DFT results

Within r2SCAN meta-GGA, PbSi3C3Sn (P3m1) (+1.6% biaxial strain in the (0001) plane) (remark: doubtful: the k-mesh, or the interpolation on it, may be too coarse) is found to have a density of electronic states g(E) within roughly 0.2 eV on either side of the Fermi level of 0.192 states/eV per atom.
hexagonal MoWP2I2 (P-6m2) (at 2 GPa) was studied in DFT-LDA, where its density of electronic states g(E) within roughly 0.2 eV on either side of the Fermi level equals 0.630 states/eV per atom.
trigonal Re2SSeTe2 (P3m1) was studied in LAK (remark: doubtful: a missing or small moment may come from starting with too little spin, or none), where its density of electronic states g(E) within roughly 0.2 eV on either side of the Fermi level equals 0.847 states/eV per atom.
Within TPSS, tetragonal ThBiTe (P4/nmm) is found to have a density of electronic states g(E) within roughly 0.2 eV on either side of the Fermi level of 0.473 states/eV per atom.
Within rev-vdW-DF2, Sc2Bi2Se3 (R-3m) is found to have a density of electronic states g(E) within roughly 0.2 eV on either side of the Fermi level of 0.932 states/eV per atom.
Within DFT (PBE), hexagonal Ca2Ag2CTe (P-6m2) (on the lattice of Sr2Ag2CTe) (remark: doubtful) is found to have a density of electronic states g(E) within roughly 0.2 eV on either side of the Fermi level of 0.036 states/eV per atom.
Within DFT (PBEsol), cubic Fe4P (Pm-3m) is found to have a density of electronic states g(E) within roughly 0.2 eV on either side of the Fermi level of 1.261 states/eV per atom, a spin polarisation of the electronic states near the Fermi level of -31.96 % and a largest local spin magnetic moment μ_spin of 3.076 μB.
A two-dimensional (2D) nanosheet of CuSn3O4 (+1.5% uniaxial strain in its plane, at right angles to a shortest lattice vector) was studied in DFT (PBEsol), where its density of electronic states g(E) within roughly 0.2 eV on either side of the Fermi level equals 0.215 states/eV per atom, its spin polarisation of the electronic states near the Fermi level equals 12.94 %, its largest local spin magnetic moment μ_spin equals 0.276 μB, its E_strained − E_unstrained equals 1.659 meV atom⁻¹ and its in-plane uniaxial stress (+ tensile, − compressive) equals 1.111 N/m.